Simulation summary

PBE+D3(BJ) run on SnSi3O8 (space group R3m) finished: m_h* (harmonic average over directions) = 2.192 m0
PBEsol run on Suzuki phase Na6MnCl8, uniaxial strain ε = -3% along [110] (remark: doubtful) finished: m_h* (harmonic average over directions) = 3.434 m0
r2SCAN run on CaTeO3 (space group P2_1/m) finished: m_h* (harmonic average over directions) = 3.365 m0
r2SCAN run on Sr2HfTiO6 (space group Pmm2), +3% biaxial strain in (010), no Poisson relaxation (remark: doubtful) finished: m_h* (harmonic average over directions) = 1.409 m0
SCAN run on zinc-blende GaAs (space group F-43m) finished: m_h* (harmonic average over directions) = 0.089 m0; vs observed: hole mass = 0.47 m_e
revPBE run on LaYAl2O6 (space group R32), -1% biaxial strain in the (0001) plane finished: m_h* (harmonic average over directions) = 1.642 m0, energy relative to the unstrained structure = 2.881 meV per atom, average in-plane stress (σ_xx + σ_yy)/2 (tensile > 0) = -4.368 GPa
GFN1-xTB (tight binding) run on zinc-blende SiGe (space group F-43m), uniaxial strain ε = +1% along [111] finished: m_h* (harmonic average over directions) = 0.207 m0, energy relative to the unstrained structure = 0.778 meV per atom, longitudinal stress in uniaxial tension (+) or compression (−) = 1.177 GPa
PBEsol run on Sc2GaAl3N6 (space group Cm), uniaxial strain ε = -0.5% along [100] finished: m_h* (harmonic average over directions) = 0.543 m0, energy relative to the unstrained structure = 0.235 meV per atom, longitudinal stress in uniaxial tension (+) or compression (−) = -1.454 GPa
PBEsol+D3 run on Ga3AlN4 (space group P3m1), uniaxial ε_[0001] = +1.6%, ε_⊥ = 0 finished: m_h* (harmonic average over directions) = 0.488 m0, energy relative to the unstrained structure = 3.433 meV per atom, longitudinal stress in uniaxial tension (+) or compression (−) = 6.172 GPa
rev-vdW-DF2 run on ScGe2SbTe5 (space group P3m1), under biaxial strain of +0.5% in the (0001) plane finished: m_h* (harmonic average over directions) = 0.128 m0, energy relative to the unstrained structure = 0.331 meV per atom, average in-plane stress (σ_xx + σ_yy)/2 (tensile > 0) = 0.399 GPa
RPBE run on NaLiSb2F12 (space group R-3m), +1.6% biaxial strain in (10-10), no Poisson relaxation (remark: doubtful) finished: m_h* (harmonic average over directions) = 5.334 m0
PBE run on GeSi2N4 (space group P2_1/m), uniaxial strain ε = -0.5% along [001] finished: m_h* (harmonic average over directions) = 1.143 m0, energy relative to the unstrained structure = 0.265 meV per atom, longitudinal stress in uniaxial tension (+) or compression (−) = -1.401 GPa
PBE run on CdMg3Sn2O8 (space group Imm2), [010], [100] shear strain component = +2.25% (remark: doubtful) finished: m_h* (harmonic average over directions) = 1.206 m0
AM05 run on SnGeSi2O8 (space group Pmmm), uniaxial ε_[010] = +1.5%, ε_⊥ = 0 finished: m_h* (harmonic average over directions) = 1.348 m0
PBEsol run on P2Se5 (space group Fdd2) finished: m_h* (harmonic average over directions) = 0.803 m0
PW91 run on Ga2AlN3 (space group P63mc) finished: m_h* (harmonic average over directions) = 0.588 m0
WC run on Al4P3As (space group R3m), uniaxial strain ε = -1% along [11-20] finished: m_h* (harmonic average over directions) = 0.369 m0
r2SCAN run on SnSi3 (space group P-4m2) finished: m_h* (harmonic average over directions) = 0.168 m0
PBEsol run on In2GaAlN4 (space group R3m) finished: m_h* (harmonic average over directions) = 0.187 m0
PBE run on HfWO5 (space group Pmn2_1) (remark: doubtful) finished: m_h* (harmonic average over directions) = 1.712 m0
PBE+D3(BJ) run on BiNbI8 (space group C2/m) (remark: doubtful: the gap is so narrow that the bands may be inverted) finished: m_h* (harmonic average over directions) = 0.597 m0
r2SCAN run on CsRbO (space group F-43m) finished: m_h* (harmonic average over directions) = 2.695 m0
r2SCAN run on Sr3HfTi2O9 (space group P4/mmm), at 8 GPa (remark: doubtful) finished: m_h* (harmonic average over directions) = 1.237 m0
PBEsol run on ScInAl2O6 (space group R3) (remark: doubtful) finished: m_h* (harmonic average over directions) = 4.956 m0
rev-vdW-DF2 run on InS (space group C2/m), under biaxial strain of +1% in the (001) plane finished: m_h* (harmonic average over directions) = 0.296 m0
PBEsol run on KAl4O6I (space group P6/mmm) (remark: doubtful) finished: m_h* (harmonic average over directions) = 6.959 m0
PBE run on Mg3ZnO4 (space group Cmmm), -1.6% uniaxial strain along [010] (remark: doubtful) finished: m_h* (harmonic average over directions) = 1.305 m0
GLLB-SC run on TlCl (space group Cmcm), under biaxial strain of -0.5% in the (100) plane finished: m_h* (harmonic average over directions) = 0.528 m0; vs observed: unstrained TlCl (Pm-3m): hole mass = 0.98 m_e (along perpendicular to [100], polaron mass, X point, perpendicular to 100, cyclotron resonance)
PBEsol run on SiGe5N8 (space group Pm) (remark: doubtful) finished: m_h* (harmonic average over directions) = 7.286 m0
PBE run on Pb2ZrTiO6 (space group I4mm), +1.5% uniaxial strain along [001], other dimensions held finished: m_h* (harmonic average over directions) = 0.568 m0, energy relative to the unstrained structure = 0.132 meV per atom, longitudinal stress in uniaxial tension (+) or compression (−) = 0.588 GPa
PBEsol run on YAlTaNbO8 (space group P2) finished: m_h* (harmonic average over directions) = 1.895 m0
mBJ run on Mg5ZnSe6 (space group Cmmm) finished: m_h* (harmonic average over directions) = 0.590 m0